Simulation summary

Crystal & System & Method & Remark & Result \\
\hline
vapor-phase ligand metathesis of NbF5 with Zn(C2H5)2 giving Nb(C2H5)F4 and Zn(C2H5)F & - & collision-limit rate theory on CCSD(T)//ωB97X-D3(BJ) & not checked against measurements; no saddle was found, and the real rate may be far lower & log10 of an upper bound on the high-pressure-limit rate coefficient in cm³ molecule⁻¹ s⁻¹ at 100 °C -14.1; log10 of an upper bound on the high-pressure-limit rate coefficient in cm³ molecule⁻¹ s⁻¹ at 200 °C -12.9; log10 of an upper bound on the high-pressure-limit rate coefficient in cm³ molecule⁻¹ s⁻¹ at 300 °C -12.2; log10 of an upper bound on the high-pressure-limit rate coefficient in cm³ molecule⁻¹ s⁻¹ at 400 °C -11.7 \\
fluorinated alpha-Al2O3(0001), 15.3 F/nm² & ligand transfer F* + SiCl2(CH3)2 → Cl* + SiFCl(CH3)2, which hands Cl to a top Al atom (originally bonded to 3 O and 3 F), lateral cell area of 1.37 nm² & RPBE//r2SCAN+rVV10 & r2SCAN+rVV10 missed its lab check on barriers; a surface atom is also pulled from its site; the product has a lower form & overall activation barrier including product desorption (maximum energy increase from any state to a subsequent one) 3.78 eV \\
α-quartz SiO2 & Y substitutional on Si (Y_Si), q = 0, S = 1/2, approximately C1 symmetry & PBEsol on HSE06 geometries & - & net spin magnetization summed over all O sites 1.01 electrons; net spin magnetization summed over all Si sites 0.00 electrons; net spin magnetization summed over all Y sites -0.01 electrons \\
amorphous 1:4:1 indium-gallium-zinc oxide & O atom (bonded to 1 In and 2 Ga at 1.84 to 2.46 Å), defect-free, melt-quenched sample 1 & HSE06 on r2SCAN geometries & such values missed their lab check; a learned potential made the glass & ¹⁷O C_Q -3.56 MHz \\
oxygen interstitial in low-density a-InGaZnO4 with a density of 4.75 g cm⁻³ & site forming a peroxide O–O dimer in charge state 0, first O bound to In (2.17 Å) and In (2.25 Å), second to Zn (2.09 Å) and In (2.16 Å) & DFT-r2SCAN & a learned potential made the glass; not checked against measurements, and a related check on crystals missed; the RPA puts such levels lower in energy; one site in one model; includes a lasting rearrangement of the glass & E_CBM - E(-2/0) 0.88 eV \\
amorphous 4:1:1 indium-gallium-zinc oxide & Zn atom (bonded to 4 O at 1.89 to 2.08 Å), defect-free, melt-quenched sample 3 & r2SCAN with semicore states & such values missed their lab check; a learned potential made the glass & zinc-67 quadrupolar coupling C_Q 34.7 MHz \\
dication [Hf(C2H5NO2)(OH)2(H2O)3]²⁺ in water & distorted pentagonal bipyramidal, singlet, ligand bound by 2 carboxyl O, protonated at amine N; ligand, in any protonation state: glycinate & B3LYP-D4/C-PCM with no outer waters & - & harmonic wavenumber of the highest-frequency mode 3910 cm⁻¹ \\
isolated neutral Br–Sn atom pair & lowest-energy state found, with respect to the isolated atoms & scalar-relativistic CCSD(T) & not checked against measurements & V(r = 1.5 Å) 25.06 eV; V(r = 1.6 Å) 15.69 eV; V(r = 1.8 Å) 4.734 eV; V(r = 2 Å) -0.341 eV; V(r = 2.2 Å) -2.507 eV \\